{"formula": "host nitrogen atom close to the Si3N4/Si(001) interface", "case": "0.1 Å into the Si from interface 1, total charge +1, reaction: H in a bond of the channel → H on the interface's N", "xc": "r²SCAN", "remark": "one path at one site in one model; not checked against measurements", "forward barrier [eV]": 1.12}
{"formula": "surface reaction MoOCl4(a) → MoCl4(a) + O(a) on the Si termination of Mo3Si(110) in the presence of 8.9 preadsorbed Si atoms per nm²", "case": "1.35 nm² cell", "xc": "harmonic transition-state theory on RPBE//rev-vdW-DF2", "remark": "an adsorbed state may be short-lived; it may split as it lands; the surface itself rearranges; only an estimate, as no saddle converged; may be too fast, as any rise to the separated fragments isn't counted", "log10 of the forward rate constant in s⁻¹ (200 °C)": 3.8, "log10 of the forward rate constant in s⁻¹ (300 °C)": 5.5, "log10 of the forward rate constant in s⁻¹ (400 °C)": 6.7}